Computed values

HSE gives Co on the Sn site in tetragonal rutile SnO$_{2}$ (charge -1, spin 2, about D2h symmetry, nucleus: Co with 6 O at 2.01 to 2.04 Å, part of the defect and with the most spin) (remark: transition-metal guests' couplings missed their lab check; the orbital term is left out, and may be large) a smallest-magnitude principal value of the ⁵⁹Co hyperfine tensor of -77.9 MHz, a ⁵⁹Co principal A value (middle by magnitude) of -204 MHz, a largest-magnitude ⁵⁹Co principal HFCC A$_{ii}$ of -234 MHz and a core contribution to the ⁵⁹Co Fermi-contact hyperfine constant of -213 MHz.